First-principles data

| formula | space group | method | result |
|---|---|---|---|
| triclinic C$_7$H$_3$Cl$_2$NO | P$\bar{1}$ | r2SCAN+rVV10 | V/N 13 Å³/atom |
| monoclinic NaLi$_3$Zr$_2$S$_6$ | C2/m | r2SCAN shifted to the HSE06 gap | n(589 nm) at 6° from c 2.57; principal refractive index at 589 nm (axis close to the bc-plane normal) 2.78; index of refraction for b-polarized light (589 nm) 2.89 |
| rhombohedral AgMgF$_3$ | R$\bar{3}$c | r2SCAN with spin–orbit coupling | VB spin splitting 0.00 meV; spin-splitting parameter α of the valence band 0.00 eV Å; conduction-electron spin splitting 0.00 meV; spin-splitting parameter α of the conduction band 0.00 eV Å |
| cubic Sr$_2$ZnIn | Fm$\bar{3}$m | r²SCAN | ε″ (interband, 3 eV) 4.4; ε″ (interband, 5 eV) 5.9 |
| rhombohedral Ba$_3$Sb$_2$O$_8$ | R$\bar{3}$m | HSE06 | theoretical band gap 4.7 eV |
| monoclinic Na$_2$Ga$_2$TeSe$_3$ | C2 | r2SCAN+rVV10 | gallium 4s occupation number per atom 1.0; normalized first moment of the occupied Ga 4s projected density of states about the VBM -6.91 eV; gallium 4p occupation number per atom 1.8; tellurium 5s occupation number per atom 1.7; normalized first moment of the occupied Te 5s projected density of states about the VBM -10.29 eV; tellurium 5p occupation number per atom 4.6 |
| Na2TlHgCl6 | R3 | r2SCAN+rVV10 | average Bader volume per Na atom 9.3 Å3; average Bader volume per Tl atom 23.2 Å3; average Bader volume per Hg atom 20.1 Å3; average Bader volume per Cl atom 32.5 Å3 |
| Ta3PdCu | I4mm | r²SCAN | unscreened plasma energy of the conduction electrons 4.45 eV; lowest principal unscreened plasma frequency 2.71 eV; lowest bulk plasmon energy 20.32 eV; total solar absorptance of an opaque surface 42 %; luminous transmittance T$_{lum}$ for a 10 nm thin film 19 %; energy width ΔE of the hyperbolic window 0.00 eV |